Calculated properties

r2SCAN with spin–orbit coupling gives tetragonal MoMnRh₂ [I4/mmm] a molybdenum orbital moment m_orb for S ∥ c of -0.004 Bohr magnetons, a manganese orbital moment m_orb for S ∥ c of 0.019 Bohr magnetons, an orbital magnetic moment of molybdenum with spins along the a axis of -0.002 Bohr magnetons and an orbital magnetic moment of manganese with spins along the a axis of 0.014 Bohr magnetons.